Calculated properties

| compound | symmetry | system | functional | remark | result |
|---|---|---|---|---|---|
| Co2Ti13 | No. 2 | neutral Ti antisite on the Co site, 30-site supercell | r2SCAN+rVV10 | - | density of states within about 0.4 eV of the Fermi level 1.119 states/eV per atom |
| Y6BiP2Te3 | P-1 | Zr substituting for Y (next to 1 Bi, 2 P and 3 Te), 1 in 18 | HSE06 | - | substitution energy 1.45 eV |
| KZnP | - | (11-20) film, about 8 Å thick, with Cs for the outermost K | LDA | - | electron affinity 2.11 eV |
| Mo3VN4 | No. 187 | - | N12 | doubtful: it includes the strain energy of another functional's geometry | energy of mixing from MoN and VN in the P-6m2 structure -14.60 meV/atom |
| W5Ta3(110) surface | No. 123 | 11.3 Å slab | r2SCAN+SOC | - | density of states within about 0.2 eV of the Fermi level 0.628 states/eV per atom |
| AlIn2As3(10-10) surface | No. 164 | 6.8 Å slab | r2SCAN | - | density of states within about 0.2 eV of the Fermi level 0.188 states/eV per atom |
| BiTi | No. 129 | - | WC | - | density of states within about 0.2 eV of the Fermi level 0.805 states/eV per atom; mean Fermi velocity 4.015 10⁵ m/s |
| Cu3AsS4 | No. 31 | Au replacing As, site fraction 1/4 | r2SCAN | - | lattice constant a 7.403 Å; lattice constant b 6.388 Å; lattice constant c 6.163 Å; mean distance from the doped site to its 4 nearest neighbours 2.395 Å; change in volume per atom 0.675 % |
| U2Ir2In | P4/mbm | - | PBEsol+SOC | - | density of states within about 0.4 eV of the Fermi level 1.919 states/eV per atom; largest spin moment on one atom 0.404 μB; largest orbital moment on one atom, in size 0.701 μB |
| AlFeMnMoV(11-20) surface | No. 160 | 4.1 Å slab | HSE06 | - | computed band gap 0.00 eV |
| Bi5SbS3Te6 | - | neutral S vacancy (site 2 of 3) in a sheet, 30-atom cell | r2SCAN | doubtful: the cells may differ in a second way, such as a distortion that only some of them made, so their differences needn't come from the stated change | electron affinity 4.15 eV |
| Co2Ir | No. 164 | - | HSE06 | not the ground state | density of states within about 0.4 eV of the Fermi level 0.417 states/eV per atom; spin polarisation near the Fermi level -12.85 %; largest spin moment on one atom 2.355 μB |
| BaPdN | P42/mmc | Cl substituting for N, 1 in 8 | SevenNet-l3i5 (machine-learned potential) | doubtful | substitution energy -1.17 eV |
| β-Ga2Se3 | No. 9 | Cu replacing Ga (site 2 of 2), site fraction 1/12 | HSE06 | doubtful | net spin moment of the cell 0.500 μB; largest spin moment on one atom 0.370 μB |
| Mg3Cd3S4Te2 | P3m1 | - | DD-r2SCANH | - | computed widest gap near the Fermi level 1.446 eV; computed gap between filled and empty levels 1.446 eV |
| IrCuS2(010) surface | No. 11 | 12.5 Å slab | HSE06 | - | ionization energy 5.75 eV |